DFT results

clean Si(001)-2×1, band of the wag of SiH2 bonded to C and Ge (mixed with the rock of CH3 bonded to Si; one mode per cell) at the reacting site after the step SiH3CH3(g) → SiH2CH3* + H* (at the two atoms of one dimer (bare Si and bare Ge)), 2.4 nm² cell by r2SCAN+rVV10 (remark: the product may have lower forms) → band composition (share of the assigned motion) 46 %
a-SiO₂ (4.1 OH/nm²), band of the bend of OH bonded to Si (mixed with the motion of the slab's own bonds; Si-O stretch of OH bonded to Si; the 3rd highest in wavenumber of 4 such; one mode per cell) at the reacting site before the step O-H* + SiMe2(NMe2)2 → O-SiMe(NMe2)2* + CH4, in-plane cell area of 1.5 nm² by r2SCAN+rVV10 (remark: one small patch, and a learned potential made the glass; less sure, as it couples to atoms that were held) → band composition (share of the assigned motion) 55 %